First-principles data

With PET-OMat-S (machine-learned potential), we obtain for Au$_{4}$Cr (space group I4/m) an enthalpy of formation of 0.00 eV/atom.
Calculations on neutral V$_\text{Pt}$ (site 2 of 5) in ordered PtS$_{0.8}$Se$_{1.2}$ (space group P1) (30-atom supercell, elemental reference states) with PBE+D3(BJ) yield a formation enthalpy of 3.05 eV.
With GGA-PBE, we obtain for TiTa$_{3}$ (space group Fm$\bar{3}$m) a cell volume per atom of 18.0 A^3/atom.
Calculations on neutral V$_\text{Al}$ in ordered In$_{0.5}$Al$_{0.5}$As$_{0.5}$Sb$_{0.5}$ (space group Pmm2) (32-atom supercell, elemental reference states) with PET-OMAD-S (machine-learned potential) yield a formation enthalpy of 2.33 eV.
Calculations on a two-dimensional crystal of GeSb$_{2}$Se$_{2}$Te$_{2}$ (space group R3m) (layer number N = 1) with GGA-PBE (remark: doubtful) yield a conduction band minimum below the vacuum level of 4.03 eV.
Calculations on Nb$_{4}$KO$_{5}$F (space group P4/mmm) with r²SCAN yield a density of states N(E) averaged over approximately E$_{F}$ ± 0.4 eV of 0.202 states/eV per atom.
Calculations on a neutral S interstitial in HfZr2SnS8 (space group C2/m) (24-atom cell, from the pure elements) with MS2 (remark: doubtful: it includes the strain energy of another functional's geometry) yield a formation enthalpy of 0.39 eV.
Calculations on GaLiSe$_{2}$ (space group R3m) with PET-OMAD-S+D3(BJ) (machine-learned potential) (remark: without LO-TO splitting) yield a maximum zone-center phonon frequency (no LO-TO splitting) of 464 cm-1.